crystal	symmetry	case	theory	remark	result	experiment
silver(110) surface	Fm-3m	non-reconstructed	RPBE on rescaled PBEsol geometries	not checked against measurements	work function 4.0 eV	work function 4.5 eV (single crystal, (110) face)
reaction IrF6(g) + 3 H2O(g) → Ir(s) + 3/2 O2(g) + 6 HF(g)	-	-	CCSD(T) with measured sublimation enthalpies	-	reaction enthalpy at 298 K -0.26 eV	-
splitting of the germanium–oxygen bond of Ge(OH)₃-OSi(OH)₃, a cluster mimicking the oxide formed from SiGe, by a water molecule in aqueous solution	-	neat H₂O, associative path, 3 added explicit H₂O	ωB97M-V/SMD//B3LYP-D4	this method missed its lab check	electronic energy of the reactant complex relative to the separated reactants -62.2 kJ/mol; electronic energy of the first transition state relative to the separated reactants (Ge-O forms) -39.6 kJ/mol; electronic energy of the first intermediate relative to the separated reactants (adduct) -51.7 kJ/mol; electronic energy of the second transition state relative to the separated reactants (2 H transfers) -20.4 kJ/mol; electronic energy of the second intermediate relative to the separated reactants (adduct) -25.1 kJ/mol; electronic energy of the third transition state relative to the separated reactants (H transfer) -14.8 kJ/mol	-
pyridine adsorbed on bare Ge(100), with buckled dimers (p(2×2))	-	molecular adsorption, coverage 0.78 nm⁻²	r2SCAN+rVV10	-	deformation energy of the surface 0.13 eV; deformation energy of the adsorbate 0.04 eV; interaction energy of the deformed adsorbate and surface -1.72 eV; nonlocal dispersion term of the adsorption energy -0.30 eV	-
the gas-phase reaction CoF2 + H2 → CoHF + HF	-	-	ωB97M(2)//PBE0-D3(BJ)	not checked against measurements	reaction enthalpy at 298 K 102.5 kJ/mol	-
hydroxylated m-ZrO₂(-111) with 4.5 bridging OH/nm²	-	reaction [C6H6N]* + Ru(tmm)(CO)3 → [C6H6N]Ru(tmm)(CO)2* + CO (Ru(tmm)(CO)3 = tricarbonyl(trimethylenemethane)ruthenium) at a full inhibitor layer of aniline (bound by aniline + OH* → C6H6N* + H2O; 2.3 per nm²), less one molecule per cell,, 10 Pa gas pressure, 1.33 nm² cell	transition-state theory on r2SCAN+rVV10	not checked against measurements; an unconfirmed saddle; the separated products may be too high; with estimated vibrations	log10 of the net rate per site in s⁻¹, ignoring competing reactions (150 °C) -13.2; log10 of the net rate per site in s⁻¹, ignoring competing reactions (250 °C) -10.6; log10 of the net rate per site in s⁻¹, ignoring competing reactions (350 °C) -8.9	-
oxidation of the Ge–H bond in Ge(OH)₃-H by H₂O₂ in aqueous solution	-	1 M etchant, +3 explicit H2O, multi-step oxidation	ωB97M-V/SMD//B3LYP-D4	this method missed its lab check; probably too high, as this functional overestimates saddles with a long O-O bond; ωB97M-V's barriers for Ge and SiGe are far above those from measured etch rates	Gibbs energy barrier at 25 °C (largest rise from the reactants or any minimum reached first) 139.9 kJ/mol; log10 of the Eyring rate per bond in s⁻¹ (25 °C, 1 mol/L of etchant) -11.7; log10 of the second-order Eyring rate constant per bond in L mol⁻¹ s⁻¹ (25 °C, dilute limit) -11.7	-
the aqueous cleavage of the Si-O bond of Si(CH3)2(OH)-OH (a cluster model of a low-k organosilicate) by HF2⁻	-	3 further explicit waters, etchant at 1 mol/L, an alternative to the lowest path found, associative path	r2SCAN-D4/SMD//B3LYP-D4	this method missed its lab check	Gibbs energy barrier at 25 °C (largest rise from the reactants or any minimum reached first) 63.8 kJ/mol	-
amorphous Si₃N₄ surface with 4.3 NH₂ nm⁻² and 4.3 NH nm⁻²	-	reaction [CH2O3S]H* + RuO4 → [CH2O3S]ORuO2(OH)* at a full inhibitor layer of methanesulfonic acid (bound by MeSO3H + NH2* → CH3SO3* + NH3; 3.4 per nm²), less one molecule per cell,, A = 1.16 nm² per cell	optB88-vdW//r2SCAN+rVV10	not checked against measurements; its edge-sharing tetrahedra may be unusually reactive; one patch of a glass that a learned potential made; the slab has a lower form	reaction energy (from the separated reactants to the adsorbed products) -0.84 eV	-
amorphous multicomponent oxide with In, Ga and Zn cations in a mole ratio of 5:1:6	-	O atom (bonded to 2 In and 2 Zn at 1.98 to 2.30 Å), undefected host, quenched structure no. 3	r²SCAN	such values missed their lab check; a learned potential made the glass	quadrupole coupling C_Q of ¹⁷O -2.27 MHz; field-gradient asymmetry η 0.23	-
α-quartz SiO₂(0001) slab at a geminal hydroxyl coverage of 9.7 OH/nm²	-	etch step (*O)SiF3 + Cl2(g) → *OCl + SiClF3(g) (Cl2 breaking the last Si-O back bond; once the site has reacted with 1 HF), simulation cell of 1.44 nm²	r2SCAN+rVV10	not checked against measurements	adsorption energy before reaction (negative if bound) -0.22 eV; reaction energy (from the separated reactants to the separated products) 1.60 eV; reaction energy (from the separated reactants to the adsorbed products, before desorption) 1.11 eV; desorption energy of the gaseous product 0.50 eV	-
underdense amorphous InGaZnO₄ of density 5.24 g/cm³	-	O atom (bonded to 1 In and 3 Zn at 1.97 to 2.22 Å), undefected host, quenched structure no. 8	r²SCAN	such values missed their lab check; a learned potential made the glass	quadrupole coupling C_Q of ¹⁷O -1.91 MHz; field-gradient asymmetry η 0.10	-
amorphous Al₂O₃ with 7.2×10¹⁴ OH/cm²	-	Mo(CO)6 adsorbed on a full inhibitor layer of acetylacetone (enol) (bound by Hacac + OH* → C5H7O2* + H2O; 3.6 per nm²), less one molecule per cell,, A = 1.11 nm² per cell	transition-state theory on ωB97M-V//r2SCAN+rVV10	not checked against measurements; one patch of a glass that a learned potential made; the slab has a lower form; with estimated vibrations	Arrhenius activation energy of molecular desorption (250 °C) 0.43 eV; log10 of the rate constant of molecular desorption in s⁻¹ (150 °C) 11.3; log10 of the rate constant of molecular desorption in s⁻¹ (250 °C) 12.3; log10 of the rate constant of molecular desorption in s⁻¹ (350 °C) 13.0	-
bixbyite In2O3	Ia-3	Cu on In's site, S6-symmetric In site, charge +2	r²SCAN	sensitive to a small gap between the defect's levels	on-site force constant of Cu (softest direction) 19.8 eV/Å²; on-site force constant of Cu (intermediate direction) 22.3 eV/Å²; on-site force constant of Cu (stiffest direction) 22.3 eV/Å²	-
amorphous In-Ga-Zn oxide (In:Ga:Zn = 3:1:1)	-	In atom (bonded to 6 O; 2.60 Å from the defect) at interstitial H (charge +1; as a hydroxyl; nearest metals In at 2.6 Å, Zn at 2.7 Å, In at 2.7 Å, Ga at 2.7 Å and In at 2.8 Å)	LAK on r2SCAN geometries	such values missed their lab check, which had only other elements; a learned potential made the glass	quadrupole coupling C_Q of ¹¹⁵In 229 MHz	-
rutile TiO₂ with 2 Ti replaced by In and 1 by W in a supercell of 8 formula units	-	lowest-energy config. found, stress = 0, s.g. Imm2, ideal-rutile axes a ≤ b	r2SCAN+rVV10	this method missed its lab check; the cell is polar, so this may be a frozen ferroelectric's response; undoped rutile TiO2 comes out much too soft	soft-mode frequency along a 66 cm-1; soft-mode frequency along b 66 cm-1; soft-mode frequency along c 74 cm-1; soft-mode share of the ionic permittivity along a 0.64; soft-mode share of the ionic permittivity along b 0.64; soft-mode share of the ionic permittivity along c 0.27	-
adsorbed SiClF on Si-terminated TaSi₂(10-12)	-	-	rev-vdW-DF2	-	net Bader charge on the adsorbate -0.19 e; work function change on adsorption (one adsorbate per 1.53 nm²) 0.13 eV; highest harmonic wavenumber of the adsorbate 827 cm-1	-
fourth transition state in the aqueous cleavage of the Si-O bond of Si(OSiH3)F2-OSiH3 (a cluster model of SiO2) by water (helped by NH4⁺)	-	3 further explicit waters, etchant at 1 mol/L, associative path; at this point: Si-O breaks	ωB97M-V/SMD//B3LYP-D4	-	Si-O Wiberg bond order (bond to the leaving group) 0.20; intrinsic atomic orbital charge on the central Si 2.01 e; intrinsic atomic orbital charge on the leaving O -0.88 e	-
amorphous SiC:H with a hydrogen content of 42 at.% (simulation cell Si₄₀C₄₄H₆₀)	-	reaction Si-Si + NH3 → Si-NH2 + H-Si of one molecule with one Si-Si bond, at one 2.47 Å bond picked for a low transition state, with the attacked Si bonded to 3 C and 1 Si, and the leaving Si to 3 C and 1 Si at angles of 101°, 110° and 119° to the bond, at the transition state	r2SCAN+rVV10	the glass is a bond-switching model	Bader charge of the attacked Si 2.74 e; Bader charge of the leaving Si 1.54 e; Bader charge of the molecule's N -1.49 e; Bader charge of the transferred H 0.42 e	-
gaseous Mo(CO)2	-	name: dicarbonylmolybdenum	ωB97M-V//ωB97X-D3(BJ)	a ground state's spin is unsure	vertical ionization energy 7.27 eV; adiabatic ionization energy 6.62 eV	-
one As atom filling a single Co vacancy 4.3 Å beneath the Co/Si-terminated (100) facet of CoSi	-	-	rev-vdW-DF2	-	height of As above the clean surface's top atoms -4.28 Å; displacement of As from the lattice site 0.09 Å; distance from As to the nearest Si 2.51 Å; distance from As to the nearest Co 2.56 Å; Bader charge of As -0.28 e; largest displacement of a host atom 0.31 Å	-
rutile tin dioxide	P4₂/mnm	interstitial copper atom (Cuᵢ), in the lowest-energy configuration along its migration path	r²SCAN	not checked against measurements	lowest principal value of the elastic dipole (positive if it expands the crystal) (charge +1, Fermi level at the valence band top) 10.1 eV; middle principal value of the elastic dipole (positive if it expands the crystal) (charge +1, Fermi level at the valence band top) 10.4 eV; highest principal value of the elastic dipole (positive if it expands the crystal) (charge +1, Fermi level at the valence band top) 15.9 eV	-
an isolated pair of neutral Mn and Ge atoms	-	lowest electronic state found, spin-unrestricted	scalar-relativistic r2SCAN	-	expectation value of S² (0.6 Å apart) 0.76; expectation value of S² (0.7 Å apart) 0.75; expectation value of S² (0.8 Å apart) 0.75; expectation value of S² (0.9 Å apart) 0.75; expectation value of S² (1 Å apart) 0.75; expectation value of S² (1.1 Å apart) 0.75	-
GaMe3 adsorbed on AlN(0001), with NH2 on three in four of the top Al atoms and NH3 on the rest	-	molecular adsorption, coverage 1.00 nm⁻²	ωB97M-V//r2SCAN+rVV10	not checked against measurements; the slab has an unscreened polarization field	adsorption energy (negative if bound) -0.84 eV	-
gaseous CoOF	-	name: fluorooxocobalt	r2SCAN-D4//ωB97X-D3(BJ)	the triplet is spin-contaminated, so the true gap may differ much	electronic energy of the triplet relative to the quintet 0.91 eV	-
the reaction cyclo[C(CH2CH3)(O)CHCHCHCH]* → (EtCp)* + O* on Ru(0001)	-	-	harmonic transition-state theory on optB88-vdW//rev-vdW-DF2	the same calculation in rev-vdW-DF2 missed its lab check on barriers	log10 of the forward rate constant in s⁻¹ (200 °C) 12.1; log10 of the forward rate constant in s⁻¹ (300 °C) 12.2; log10 of the forward rate constant in s⁻¹ (400 °C) 12.4; log10 of the backward rate constant in s⁻¹ (300 °C, per site at unit coverages) -1.3	-
gas-phase reaction cyclo[C(CHCH3)CHCHCHCH] → cyclo[C(CCH2)CHCHCHCH] + H2	-	-	RPBE//PBE0-D3(BJ)	not checked against measurements	reaction enthalpy at 298 K 144.9 kJ/mol	-
bare monoclinic HfO2(001)	-	etch step CCl4(g) → CCl3 (near the surface, with no covalent bond to it) + Cl (on 2 Hf), where the CCl3 is held as a cation (CCl4 breaking its C-Cl bond), 1.06 nm² cell	rev-vdW-DF2//r2SCAN+rVV10	not checked against measurements; the product is barely a minimum; the surface is metastable, as it has a lower form	reverse barrier 0.00 eV	-
uncovered TiN(100) compared with amorphous HfO₂ having an OH density of 6.7 nm⁻²	-	initial uptake of tetrakis(dimethylamido)hafnium after the inhibitor butanethiol (100 Pa; a layer with a one-molecule gap in each cell wherever it stays), precursor gas at 10 Pa	transition-state theory on optB88-vdW//r2SCAN+rVV10 (no better than guessing on published processes)	r2SCAN+rVV10 missed its lab check on sticking probabilities; first steps on ideal surfaces, not a film's selectivity; one patch of a glass that a learned potential made; this approach missed its lab check on selectivity; uptake on HfO2 is rough; uptake on TiN(100) may be too low	log10 of the uptake rate on TiN(100) over that on HfO2 (150 °C) -42.0; log10 of the uptake rate on TiN(100) over that on HfO2 (250 °C) -36.1; log10 of the uptake rate on TiN(100) over that on HfO2 (350 °C) -31.7	-
indium zinc oxide (amorphous, 1 In per 1 Zn)	-	O atom (of those within 4 Å) whose 1s level changes most at interstitial H (charge -1)	HSE06 ΔSCF on r2SCAN geometries	not checked against measurements; a learned potential made the glass; some sites may ionize in a larger cell; some sites include a lasting rearrangement of the glass; most sites probably have a lower form	scatter (1σ) of the core-level O 1s binding-energy shift (over 16 sites) 0.33 eV	-
[Rh(H₂O)₆]³⁺(aq)	-	octahedral, S = 0	ωB97M-V/SMD//B3LYP-D4 with no outer waters	-	Wiberg bond order from Rh to water 0.37	-
copper(310) surface	Fm-3m	15.8 Å thick slab, relaxed (1×1) surface, cleaved between atomic layers 0.56 Å apart, Cu atom 1.52 Å below the topmost atom	r²SCAN	-	outward displacement from the bulk site 0.04 Å; lateral displacement from the bulk site 0.04 Å; Bader charge 0.00 e; shortest Cu-Cu distance 2.429 Å	-